First-principles data

bare RuO2(110) surface, ordered monolayer of the phosphonic acid C6H7O3P (R-PO(OH)2 → RPO3H* + H*, R = phenyl, H* on a surface anion), molecules packed at 5.1 per nm², 2 to a cell
functional: r2SCAN+rVV10 on rev-vdW-DF2 geometries
remark: not checked against measurements; r2SCAN+rVV10's magnetism here may be an artefact
bare-surface work function Φ0: 5.61 eV

bare Ir(111) substrate, ordered monolayer of the carboxylic acid C7H6O2 (R-COOH → RCOO* + ½ H2, R = phenyl), molecules packed at 4.49 per nm², 2 to a cell
functional: optB88-vdW on rev-vdW-DF2 geometries
remark: not checked against measurements; noisy by about 0.05 eV
bare-surface work function Φ0: 5.78 eV

bare θ-TaN(0001), ending in Ta, ordered monolayer of the phosphonic acid C18H39O3P (R-PO(OH)2 → RPO3H* + ½ H2, R = octadecyl), molecules packed at 3.36 per nm², 1 to a cell
functional: rev-vdW-DF2
remark: not checked against measurements
bare-surface work function Φ0: 5.28 eV

bare Al(111) substrate, ordered monolayer of the alcohol C8H18O (R-OH → RO* + ½ H2, R = octyl), molecules packed at 3.63 per nm², 1 to a cell
functional: BEEF-vdW on rev-vdW-DF2 geometries
remark: not checked against measurements
bare-surface work function Φ0: 4.29 eV